Simulation summary

Formula	Symmetry	System	Functional	Volume per atom [Å³ per atom]
Cs2Mg4Se3S	Amm2	-	GAM	33
triclinic O9 Y1 Zr4	P1	pressurized to 5 GPa	r2SCAN+D3(BJ)	12
rhombohedral C2 Ge5 Pb1 Si6	R3m	-	r²SCAN	19
tetragonal S1 Sc1 Zr1	P4/nmm	-	HSE06	20